First-principles data

Crystal	Symmetry	Case	Method	net spin within the atom's Voronoi cell [electrons]
monoclinic HfO2	P21/c	Si on Hf's site next to Ta on Hf's site, charge 0, spin 1/2, about C1 symmetry, nucleus: Hf with 7 O at 2.04 to 2.24 Å, 3.46 Å from the atom with the most spin	DD-PBE0 on HSE06 geometries	0.010
4H-SiC	P63mc	C on Si's site next to Mg on Si's site, 4H polytype, charge -1, spin 1/2, on the quasi-cubic site of Si and the quasi-cubic site of Si, about C1 symmetry, nucleus: Si with 4 C at 1.87 to 1.92 Å, 4.29 Å from the atom with the most spin	DD-PBE0 on HSE06 geometries	0.013